First-principles data

Crystal  Space group  System  Method  Result
tetragonal Al4Mg19Ba6  I4/mmm  -  DFT (r2SCAN)  incompressibility 30 GPa
monoclinic GaMg2Sr2LiN4  C2/m  -  DFT (r2SCAN)  calculated lowest direct bandgap 1.74 eV
CsHf2ZrTiN5  R3m  (0001) surface  r2SCAN+rVV10  γ_surf 0.21 J m-2
Zn8I2O15  P-31m  -  DFT (r2SCAN)  shear elastic modulus 58 GPa; elastic modulus 154 GPa